Computed values

InAuSb2 in No. 115; GGA-PBEsol; crystallographic density Dx: 7.326 g cm⁻³; average distance from each atom to its closest neighbor: 2.693 Å; length of lattice vector a: 4.538 Å; average nearest-neighbor distance at the 4-coordinate Au site: 2.646 Å
SnCdSeTe in No. 31; rev-vdW-DF2; crystallographic density Dx: 6.078 g cm⁻³; average distance from each atom to its closest neighbor: 2.795 Å; length of lattice vector a: 4.455 Å; lattice parameter b: 11.52 Å; c-axis lattice parameter: 4.660 Å; average nearest-neighbor distance at the 3-coordinate Cd site: 2.699 Å
ordered Ta0.5Nb0.5C in No. 25; r2SCAN meta-GGA; crystallographic density Dx: 10.69 g cm⁻³; average distance from each atom to its closest neighbor: 2.267 Å; length of lattice vector a: 2.864 Å; lattice parameter b: 3.053 Å; c-axis lattice parameter: 10.58 Å; average nearest-neighbor distance at the 6-coordinate C site: 2.272 Å
B2 ScIr; r2SCAN meta-GGA; crystallographic density Dx: 11.82 g cm⁻³; average distance from each atom to its closest neighbor: 2.787 Å; length of lattice vector a: 3.218 Å; average nearest-neighbor distance at the 8-coordinate Sc site: 2.787 Å; vs expt.: a = 3.205 Å (CsCl type)
ordered PdGe0.5Si0.5 in No. 11; GGA-PBE; crystallographic density Dx: 8.209 g cm⁻³; average distance from each atom to its closest neighbor: 2.480 Å; length of lattice vector a: 5.738 Å; lattice parameter b: 3.513 Å; c-axis lattice parameter: 6.295 Å; lattice parameter β (conventional cell): 90.00 °
Y2AlGaO6 in No. 146; GGA-PBE; crystallographic density Dx: 5.122 g cm⁻³; average distance from each atom to its closest neighbor: 2.025 Å; length of lattice vector a: 5.412 Å; c-axis lattice parameter: 14.21 Å; average nearest-neighbor distance at the 6-coordinate Y site: 2.279 Å
Li2SnTeO6 in No. 146; GGA-PBE; crystallographic density Dx: 5.497 g cm⁻³; average distance from each atom to its closest neighbor: 1.972 Å; length of lattice vector a: 5.198 Å; c-axis lattice parameter: 13.79 Å; average nearest-neighbor distance at the 6-coordinate Sn site: 2.095 Å
Ti3N2O3 in No. 63; GGA-PBEsol; crystallographic density Dx: 4.031 g cm⁻³; average distance from each atom to its closest neighbor: 1.954 Å; length of lattice vector a: 3.811 Å; lattice parameter b: 9.703 Å; c-axis lattice parameter: 9.786 Å; average nearest-neighbor distance at the 6-coordinate Ti site: 1.998 Å
MnCo3 in P63/mmc; GGA-PBEsol (remark: doubtful: the run may have ended in a false, metastable or unconverged electronic or spin state); crystallographic density Dx: 9.636 g cm⁻³; average distance from each atom to its closest neighbor: 2.398 Å; length of lattice vector a: 4.866 Å; c-axis lattice parameter: 3.895 Å; smallest separation between any cobalt atom and another atom: 2.398 Å
Li8CoSe6 in No. 185; GGA-PBE (remark: not the ground state); crystallographic density Dx: 3.139 g cm⁻³; average distance from each atom to its closest neighbor: 2.482 Å; length of lattice vector a: 7.142 Å; c-axis lattice parameter: 14.09 Å; average distance from the Se site to its first coordination shell: 2.558 Å
SiSeH2 in P4/mmm; GGA-PBE; crystallographic density Dx: 3.266 g cm⁻³; average distance from each atom to its closest neighbor: 1.874 Å; length of lattice vector a: 3.380 Å; c-axis lattice parameter: 4.854 Å; average nearest-neighbor distance at the 2-coordinate Se site: 2.427 Å
Sn4S2SeTe in No. 119; r2SCAN meta-GGA; crystallographic density Dx: 5.662 g cm⁻³; average distance from each atom to its closest neighbor: 2.905 Å; length of lattice vector a: 6.043 Å; c-axis lattice parameter: 11.97 Å; average nearest-neighbor distance at the 6-coordinate Sn site: 3.014 Å
Cs3BiSbCl9 in No. 156; GGA-PBE; crystallographic density Dx: 3.408 g cm⁻³; average distance from each atom to its closest neighbor: 2.893 Å; length of lattice vector a: 7.850 Å; c-axis lattice parameter: 9.573 Å; average distance from the Cl site to its first coordination shell: 2.712 Å
Sn7PbO8 in No. 8; rev-vdW-DF2; crystallographic density Dx: 6.686 g cm⁻³; average distance from each atom to its closest neighbor: 2.165 Å; length of lattice vector a: 5.124 Å; lattice parameter b: 4.665 Å; c-axis lattice parameter: 24.23 Å; lattice parameter β (conventional cell): 90.75 °
PbGe5C2 in No. 156; rev-vdW-DF2; crystallographic density Dx: 6.525 g cm⁻³; average distance from each atom to its closest neighbor: 2.205 Å; length of lattice vector a: 3.537 Å; c-axis lattice parameter: 27.92 Å; average distance from the Pb site to its first coordination shell: 2.394 Å
rutile titanium dioxide in No. 136; GGA-PBEsol; crystallographic density Dx: 4.271 g cm⁻³; average distance from each atom to its closest neighbor: 1.944 Å; length of lattice vector a: 4.594 Å; c-axis lattice parameter: 2.943 Å; average nearest-neighbor distance at the 6-coordinate Ti site: 1.955 Å; vs expt.: density 4.245 g/cm³ (rutile), a = 4.593, c = 2.961 Å (rutile)